First-principles data

Q: What does r²SCAN on HSE06 geometries give for Ru on the Al site in α-aluminum oxide [R-3c, no. 167] (charge +2, spin 3/2, about C3 symmetry, nucleus: Al with 6 O at 1.84 to 1.96 Å, 3.33 Å from the atom with the most spin, mean of 3 alike)?
A: The ²⁷Al nuclear quadrupole coupling constant (NQCC) is -2.19 MHz and the local spin population from Voronoi analysis is 0.005 electrons.

Q: What does hybrid DFT (HSE06) give for the complex formed by Ge on the Al site and Ca on the Al site in w-aluminum nitride (charge -1, spin 1/2, about C1 symmetry, nucleus: Al with 4 N at 1.83 to 1.90 Å, 3.27 Å from the atom with the most spin) (remark: this charge is never the stable one)?
A: The ²⁷Al nuclear quadrupole coupling constant (NQCC) is -4.23 MHz, the asymmetry parameter of the electric-field-gradient (EFG) tensor is 0.24, the local spin population from Voronoi analysis is 0.016 electrons, the atomic s spin population ρ<sub>s</sub> (PAW sphere) is 0.003 electrons, the site-projected net spin of p character (PAW sphere) is 0.005 electrons and the N<sub>d</sub>↑ − N<sub>d</sub>↓ in the atom's PAW sphere is 0.002 electrons.